DFT results

Calculations on KNi2O4 (Pmmn) with r²SCAN+rVV10 yield a formation energy of -1.3 eV/atom. Calculations on GaNbOs2 (Fm-3m) with r2SCAN yield a net magnetic moment of 0.0 μB/atom.